* LiCaBi (Pnma): optB86b-vdW magnetic moment 0.0 μB per atom
* Co3AuSb12 (R-3): r2SCAN+rVV10 (remark: the magnetic order is undecided) magnetic moment 0.1 μB per atom
* HgCd2Zn2Se5 (I-4m2, tetragonal): DFT-r2SCAN magnetic moment 0.0 μB per atom
* Y2Pd4P3 (I-4m2, tetragonal): DFT-r2SCAN magnetic moment 0.0 μB per atom